HSE gives Rb5AgP2 [Immm, no. 71] a theoretical Eg^dir of 0.51 eV and a theoretical Eg^SOC of 0.51 eV. r²SCAN gives LiLu2CuSe4 [P2_1/c, no. 14] a theoretical Eg^dir of 1.85 eV. HSE gives K2AgSbS3 [P213] a theoretical Eg^dir of 3.06 eV and a theoretical Eg^SOC of 2.94 eV. HSEsol predicts that BaAgCuSiSe4 [I-4] has a theoretical Eg^dir of 1.91 eV, a theoretical Eg^SOC of 1.50 eV, a crystallographic density Dx of 5.57 g/cc and a formation energy ΔEcp relative to the most competing phases of 17 meV atom⁻¹. HSE gives Mo2CCl2 [P-3m1, no. 164] a theoretical Eg^dir of 1.49 eV. HSE predicts that AlPaS4 [I4_1/amd, no. 141] has a theoretical Eg^dir of 2.10 eV. HSE predicts that zinc-blende GeSi [F-43m] has a theoretical Eg^dir of 2.62 eV. HSE predicts that AlTaO4 [Pbcn] has a theoretical Eg^dir of 5.03 eV.